Simulation summary

Task: estimate the PBE result for a sheet of NbSSe (R3m) (4 layers).
Answer: density of states within about 0.2 eV of the Fermi level 0.884 states/eV per atom